{"formula": "gaseous dmp⁻", "case": "singlet, anion of: 3-dimethylaminopropyl radical", "xc": "ωB97X-D3(BJ)", "C–C bond distance [Å]": 1.532, "shortest bond distance r(C–H) [Å]": 1.102, "longest C–H bond length [Å]": 1.123, "shortest bond distance r(C–N) [Å]": 1.446, "longest C–N bond length [Å]": 1.477}
{"formula": "gaseous i-C3F7OCH3⁺", "case": "doublet, cation of: heptafluoroisopropyl methyl ether", "xc": "ωB97X-D3(BJ)", "C–C bond distance [Å]": 1.654}